DFT results

| crystal | system | functional | remark | log10 of the rate constant of the reaction from the adsorbed state in s⁻¹ (400 °C) |
|---|---|---|---|---|
| methylated amorphous SiO2 (a model of SiOCH), with 2.8 Si-CH3 and 1.4 OH per nm² | reaction [C2H3O2]* + MoO2Cl2 → Cl* + [C2H3O2]MoO2Cl at a full inhibitor layer of acetic acid (bound by AcOH + OH* → C2H3O2* + H2O; 0.7 per nm²), 1.45 nm² cell, gas at 10 Pa | transition-state theory on optB88-vdW//r²SCAN+rVV10 | not checked against measurements; an unconfirmed saddle; one patch of a glass that a learned potential made; the slab may have a lower form; with estimated vibrations | 2.9 |